Computed values

NH$_2$- and H-passivated Si(100)-(2×1) with one of each on every dimer and the NH$_2$ groups lined up on a single side of the row, reaction Si-H* + MoOCl4 → Si-(MoOCl4·H)*, surface cell area 1.18 nm²; optB88-vdW//r2SCAN+rVV10 (remark: not checked against measurements); reaction energy (from the separated reactants to the adsorbed products) -0.90 eV
bare TiN(100) surface, reaction Mo(CO)6 → Mo(CO)5* + CO* at a full inhibitor layer of benzenethiol (bound by PhSH → C6H5S* + ½ H2; 2.8 per nm²), surface cell area 1.78 nm²; optB88-vdW//r2SCAN+rVV10 (remark: not checked against measurements; the inhibitors move aside, over an unknown barrier); reaction energy (from the separated reactants to the adsorbed products) 0.01 eV
amorphous WO3 with 4.1 OH per nm² (a model of tungsten's native oxide), reaction Ru(tmm)(CO)3 → Ru(tmm)(CO)2* + CO (Ru(tmm)(CO)3 = tricarbonyl(trimethylenemethane)ruthenium) at a full inhibitor layer of 3-hexyne (bound by hexyne + H* → C6H11*; 2.7 per nm²), 1.46 nm² cell; HSE06-D3(BJ)//r2SCAN+rVV10 (remark: not checked against measurements; from a constrained structure, not a true saddle; one patch of a glass that a learned potential made); transition-state energy (relative to the separated reactants) 1.83 eV; activation barrier (from the adsorbed state) 2.53 eV; shift of the transition-state energy by the inhibitor (inhibited less uninhibited surface, each at its best site) 0.78 eV
bare W-terminated WC(0001), reaction HfCp(NMe2)3 → Hf(NMe2)3* + C5H5* (HfCp(NMe2)3 = (cyclopentadienyl)tris(dimethylamido)hafnium), supercell area 0.88 nm², p$_{gas}$ = 10 Pa; transition-state theory on optB88-vdW//r2SCAN+rVV10 (remark: r2SCAN+rVV10 missed its lab check on sticking probabilities; a higher saddle may lie on the way; crowded by its periodic images; the product can fall back, so it assumes a further step that takes 1 s; with estimated vibrations); log10 of the net rate per site in s⁻¹, ignoring competing reactions (150 °C) -5.8; log10 of the net rate per site in s⁻¹, ignoring competing reactions (250 °C) -4.5; log10 of the net rate per site in s⁻¹, ignoring competing reactions (350 °C) -3.9; log10 of the net rate per site in s⁻¹, ignoring competing reactions (450 °C) -3.4
a-HfO$_2$ (6.7 OH/nm²), ZrCl4 adsorbed on a full inhibitor layer of butanethiol (bound by BuSH + OH* → C4H9S* + H2O; 3.3 per nm²), less one molecule per cell,, supercell area 1.19 nm², p$_{gas}$ = 10 Pa; transition-state theory on optB88-vdW//r2SCAN+rVV10 (remark: not checked against measurements; one patch of a glass that a learned potential made; with estimated vibrations); log10 of the equilibrium fractional coverage by the intact molecule, ignoring reactions (250 °C) 0.0
hydroxylated α-cristobalite SiO$_2$(101) (4.9 single silanols/nm²), HfCl4 adsorbed on a full inhibitor layer of (dimethylamino)trimethylsilane (bound by SiMe3(NMe2) + H* → SiC3H9* + C2H7N; 2.5 per nm²), less one molecule per cell,, supercell area 1.63 nm², p$_{gas}$ = 10 Pa; transition-state theory on r2SCAN+rVV10 (remark: not checked against measurements; with estimated vibrations); log10 of the equilibrium fractional coverage by the intact molecule, ignoring reactions (250 °C) -3.1
bare W(110), reaction [C4H10Si]H* + HfCl4 → [C4H10Si]HfCl3* + HCl at a full inhibitor layer of butylsilane (bound by SiH3(nBu) → SiC4H11* + ½ H2; 4.7 per nm²), less one molecule per cell,, 1.48 nm² cell, gas at 10 Pa; transition-state theory on optB88-vdW//r2SCAN+rVV10 (remark: not checked against measurements; from a constrained structure, not a true saddle; the reference layer relaxed to a lower form; the top may be a constrained point on the way into the layer; with estimated vibrations); log10 of the net rate per site in s⁻¹, ignoring competing reactions (150 °C) 0.9; log10 of the net rate per site in s⁻¹, ignoring competing reactions (250 °C) 0.8; log10 of the net rate per site in s⁻¹, ignoring competing reactions (350 °C) 0.6
bare Cu(111), reaction [C2H4S2]H* + HfCl4 → [C2H4S2]HfCl3* + HCl at a full inhibitor layer of 1,2-ethanedithiol (bound by ethanedithiol → C2H5S2* + ½ H2; 6.1 per nm²), 1.48 nm² cell, gas at 10 Pa; transition-state theory on rev-vdW-DF2//r2SCAN+rVV10 (remark: not checked against measurements; an unconfirmed saddle; with estimated vibrations); Arrhenius activation energy of the reaction from the adsorbed state (250 °C) 0.86 eV; log10 of the rate constant of the reaction from the adsorbed state in s⁻¹ (250 °C) 4.9; log10 of the reverse rate constant in s⁻¹ (250 °C) 10.5; log10 of the reaction probability per collision (250 °C) -6.4
clean ruthenium (0001) surface, reaction Hf(MeCp)2Me(OMe) → C14H19HfO* + H* (by C-H scission; Hf(MeCp)2Me(OMe) = methoxo(methyl)bis(methylcyclopentadienyl)hafnium), surface cell area 1.01 nm²; r2SCAN+rVV10 (remark: this method missed its lab check on barriers; crowded by its periodic images; other bonds change too; the adsorbed molecule has a nearly broken bond); activation barrier (from the adsorbed state) 0.14 eV
amorphous MoO3 with 4.1 OH per nm² (a model of molybdenum's native oxide), reaction O-H* + MoO2Cl2 → O-MoO2Cl* + HCl at a full inhibitor layer of ethanol (bound by EtOH + OH* → C2H5O* + H2O; 3.4 per nm²), less one molecule per cell,, 1.46 nm² cell; optB88-vdW//r2SCAN+rVV10 (remark: not checked against measurements; a structure isn't fully relaxed; one patch of a glass that a learned potential made); reaction energy (from the separated reactants to the separated products) -0.20 eV
amorphous TiO2 with 4.1 OH per nm², carrying the product of O-H* + Mo(MeCp)(CO)2(NO) → O-Mo(CO)2(NO)* + MeCpH, H2 adsorbed, surface cell area 1.46 nm²; r2SCAN+rVV10 (remark: one patch of a glass that a learned potential made); change in the cell's dipole moment on adsorption (positive if its positive end points outward) 0.04 e Å
clean molybdenum (110) surface, reaction C3H10NSi* → CH3* + C2H7NSi* at a full inhibitor layer of hexamethyldisilazane (bound by SiMe3(NHSiMe3) → SiC3H10N* + SiC3H9*; 1.3 per nm²), surface cell area 1.54 nm²; rev-vdW-DF2//r2SCAN+rVV10 (remark: r2SCAN+rVV10 missed its lab check on layers' densities and losses); activation barrier 0.86 eV